Compound  Space group  Theory  Result
B4AsP3  P-43m  DFT (PBEsol)  isotropic Poisson ratio (VRH) 0.142; Vickers hardness (empirical model) 23.12 GPa; polycrystalline longitudinal elastic wave velocity v_l 10.05 km s⁻¹; shear sound speed (polycrystalline) 6.488 km s⁻¹; θ_D from the mean sound velocity 924.8 K
Ni2SnS4  Fd-3m  DFT-LDA  isotropic Poisson ratio (VRH) 0.436